Calculated properties

amorphous Al2O3 with a surface OH density of 7.2 nm⁻², surface Al atom (bonded to 4 O, and to O of the adsorbate; 1.8 Å below the adsorbate-free surface's top heavy atom) beside reacted MeSO3H (split into CH3O3S (on Al) and H (on O)), surface concentration Γ = 0.90 nm⁻²
functional: PBEsol ΔSCF on r2SCAN+rVV10 geometries
remark: its lab check passed, but had no case like this; one small patch, and a learned potential made the glass; the surface is metastable, as it has a lower form; other products may be lower
XPS chemical shift of Al 2p3/2 from the substrate component: 0.53 eV